Calculated properties

Crystal & Space group & Case & experiment & Method & Remark & Result \\
\hline
rhombohedral In2Ga3AsBi4 & R3m, rhombohedral & lattice fixed to that of In2Al3AsBi4 & - & vdW-DF-cx & - & density of states within about 0.2 eV of the Fermi energy 0.171 states/eV per atom \\
monoclinic CaTlSbI4Br2 & C2, monoclinic & - & - & TASK & - & direction-averaged hole mass m_h (harmonic mean) 1.625 m₀ \\
L11 PdAg & R-3m & - & - & PET-MAD-S 1.6 (machine-learned potential) & - & average volume per atom 16.0 Å³/atom \\
orthorhombic Ba2HfTiRh2As4 & C222, orthorhombic & - & - & mBEEF & - & enthalpy of formation -1.09 eV/atom \\
rhombohedral MgAl2SnO6 & R3, rhombohedral & - & - & MACE-MPA-0 (machine-learned potential) & without LO-TO splitting & top zone-centre optical mode 674 cm⁻¹ \\
cuprite cuprous oxide & - & at 4 GPa & Cu2O (Pn-3m) at ambient pressure: band gap 2.1 eV (direct) & HISS & - & computed minimum direct band gap 2.893 eV \\
trigonal CsSrGaCl6 & P312, trigonal & - & - & MS-B86bl & - & enthalpy of formation -1.73 eV/atom \\
monoclinic Sr2InBiO6 & C2/m, monoclinic & - & - & hybrid DFT (HSE06) & doubtful: it includes the strain energy of another functional's geometry & enthalpy of formation -1.97 eV/atom \\
Cd2PdPtH8 & C2/m & on the lattice of Ca2PdPtH8 & - & DFT (r2SCAN) & - & avg. NN distance r_NN 1.702 Å; mean Cd-site bond distance (CN = 12) 2.610 Å \\
rhombohedral NaGeSb & R3m, rhombohedral & - & - & hybrid DFT (HSE06) & - & computed minimum direct band gap 0.728 eV \\
tetragonal AuCd2AlSe4 & I-42m, tetragonal & - & - & N12 & - & average volume per atom 26.1 Å³/atom \\
ScInAl2N4 & Cm & - & - & PET-OMat-S (machine-learned potential) & - & G_H 88.33 GPa; Hill Young's modulus E_H 222.0 GPa; Poisson's ratio ν_H in the Hill approximation 0.257; longitudinal wave velocity of the polycrystalline aggregate 7.108 km/s; polycrystalline shear wave velocity 4.066 km/s; θ_D from the mean sound velocity 614.6 K \\
hexagonal LiSrBi & P63/mmc, hexagonal & - & - & DFT-PBEsol & - & enthalpy of formation -0.86 eV/atom \\
tetragonal Y2SnMoO8 & I-4, tetragonal & - & - & CHGNet 0.3.0+D3(BJ) (machine-learned potential) & - & average volume per atom 12.7 Å³/atom \\
monoclinic Y4CNS2 & P2/m, monoclinic & - & - & vdW-DF & - & enthalpy of formation -1.90 eV/atom \\
tetragonal PbBiO2Br (lead bismuth oxybromide) & I4mm, tetragonal & - & - & WC & - & average volume per atom 20.0 Å³/atom \\
rhombohedral Mg3CdO4 & R-3m, rhombohedral & lattice fixed to that of Mg3ZnO4 & - & DFT (r2SCAN) & - & avg. NN distance r_NN 2.079 Å; mean Cd-site bond distance (CN = 6) 2.269 Å \\
hexagonal Sc4C2SbP & P-6m2, hexagonal & - & - & DFT-PBEsol & - & c33 220.5 GPa; c44 70.93 GPa; Poisson's ratio ν_H in the Hill approximation 0.287; longitudinal wave velocity of the polycrystalline aggregate 6.396 km/s; polycrystalline shear wave velocity 3.493 km/s; θ_D from the mean sound velocity 456.5 K \\
orthorhombic ZrRhPtAu & Pmmm, orthorhombic & - & - & PET-MAD-S 1.6 (machine-learned potential) & - & bulk modulus K 184 GPa \\
Heusler YAu2In & - & - & - & hybrid DFT (HSE06) & - & computed E_gap 0.00 eV \\
AlNb2GaSb2 & P-4m2 & - & - & DFT (r2SCAN) & - & lowest optical phonon frequency at Γ (imaginary shown as negative) 97.60 cm⁻¹ \\
rhombohedral CuSn2Sb & R-3m, rhombohedral & lattice fixed to that of AuSn2Sb & - & DFT (r2SCAN) & - & density of states within about 0.2 eV of the Fermi energy 0.492 states/eV per atom; mean Fermi velocity ⟨v_F⟩ 8.941 10⁵ m/s; Drude plasma energy ħω_p averaged over directions 7.580 eV; Drude plasma frequency for light polarized along c 8.344 eV; direction-averaged ρλ 9.754 10⁻¹⁶ Ω m²; ρ_0λ within the basal plane 10.50 10⁻¹⁶ Ω m² \\
B2NP & I-42d & at 1.5 GPa & - & LMBJ & - & computed E_gap 3.22 eV \\
trigonal Bi2STeCl2 & P3m1, trigonal & uniaxial strain ∥ [0001]: +1% & - & DFT (LDA) & - & E_strained − E_unstrained 0.112 meV per atom; uniaxial stress (+ tensile, − compressive) 0.195 GPa \\
pyrochlore yttrium hafnate & Fd-3m, cubic & - & - & r²SCAN+D3(BJ) & - & enthalpy of formation -3.88 eV/atom \\
AuAgCu2 & P4/mmm & - & - & DFT (LDA) & doubtful: it relaxed to a cell whose proportions differ from the given one's by over 8% & average volume per atom 13.7 Å³/atom \\
hexagonal CaGa2 & P63/mmc, hexagonal & - & - & DFT-PBEsol & - & density of states within about 0.4 eV of the Fermi energy 0.154 states/eV per atom; Drude plasma energy ħω_p averaged over directions 2.384 eV; intraband plasma energy for polarisation parallel to the basal plane 2.651 eV; Drude plasma frequency for light polarized along c 1.730 eV; direction-averaged ρλ 55.51 10⁻¹⁶ Ω m²; ρ_0λ within the basal plane 45.99 10⁻¹⁶ Ω m² \\
triclinic Ag4TeS7 & P1, triclinic & - & - & DFT-PBEsol & - & average volume per atom 21.4 Å³/atom \\
tetragonal Sc5TiIn2N2 & I4/mmm, tetragonal & - & - & optPBE-vdW & - & enthalpy of formation -1.12 eV/atom \\
monoclinic Ca2CdZnSe2S2 & C2, monoclinic & - & - & DFT (r2SCAN) & - & electron effective mass m* 0.24 m₀ \\
monoclinic ZrS3 (zirconium trisulfide) & P21/m, monoclinic & uniaxial strain ∥ [100]: +1% & - & DFT (LDA) & - & lowest optical phonon frequency at Γ (imaginary shown as negative) 78.11 cm⁻¹ \\
tetragonal SnSi2 & I-4m2, tetragonal & (001)-plane biaxial strain: +1% & - & GW (G0W0 from r²SCAN) & - & computed minimum direct band gap 0.780 eV \\